Simulation summary

Task: estimate the LAK ΔSCF on r2SCAN geometries result for a-GaZnO (Ga:Zn = 1:1) (non-defective cell, melt-quench realization 3) (remark: such values missed their lab check; a learned potential made the glass).
Answer: change in the site-averaged binding-energy spacing ΔE$_B$(O 1s − Ga 2p) on going from crystalline β-Ga$_2$O$_3$ to the sample -0.01 eV and change in mean BE(O 1s) − mean BE(Zn 2p) vs. crystalline ZnO 0.06 eV